Computed values

[DFT-HSE06] RaMnTeO6 (space group P312), neutral Xe interstitial, 27-atom cell: calculated widest gap near the Fermi level = 2.297 eV, calculated gap between filled and empty levels = 2.297 eV, net spin moment of the cell = 9 μB, largest spin moment on one atom = 2.949 μB
[BEEF-vdW] infinite-layer CaCuO2: density of states within about 0.4 eV of the Fermi level = 0.203 states/eV per atom
[DFT-r2SCAN] ZrIr2Cu (space group No. 123), substitutional Au on the Ir site, 12.5% Au doping: lattice constant a = 4.032 Å, lattice constant c = 3.748 Å, mean distance from the doped site to its 12 nearest neighbours = 2.818 Å, change in volume per atom = 1.332 %
[PBEsol+D3(BJ)] Mg3Ga2Al, film, in (010) orientation,, ~7 Å thick ({001} of the parent tetragonal lattice), outermost Mg replaced by In: work function = 4.2 eV
[DFT-HSE06] InGa5As4Sb2 (space group No. 25): calculated widest gap near the Fermi level = 0.583 eV, calculated gap between filled and empty levels = 0.583 eV
[DFT-r2SCAN] Nb2GeO6 (space group No. 9): energy of formation = -2.5 eV per atom
[HSE06+D3(BJ)] ordered HfSe1.5Te0.5 (space group No. 6), substitutional Sb on the Se site (site 2 of 3), 1 of 12 replaced (remark: doubtful: it includes the strain energy of another functional's geometry): substitution energy = 2.8 eV
[DFT-PBEsol] KScO2 (space group No. 194): volume = 13 Å³ per atom
[DFT-r2SCAN] ZrGe3 (space group Cmcm), (001) surface, 7.6 Å film: surface energy = 1.0 J/m²
[DFT-HSE06] SrAuP (space group No. 198), (1 1 0) face, 9.3 Å thick film: calculated smallest direct gap = 1.232 eV
[DFT-PBEsol] FePt3Ga (space group No. 15): volume = 14 Å³ per atom
[DFT-r2SCAN] hexagonal Pd2Ge (space group No. 189): energy of formation = -0.5 eV per atom